First-principles data

crystal, space group, functional, result
Br10 Ni1 Tb6, P-1, r2SCAN+rVV10, hole effective mass m_h* at 10° from [010] 0.77 m₀; hole effective mass m_h* at 26° from the (100) normal 1.9 m₀; m_h* (12° from c*) 5.2 m₀
α-quartz beryllium fluoride, -, r²SCAN, effective mass of holes in the a–b plane 20 m₀; hole effective mass along c 6.6 m₀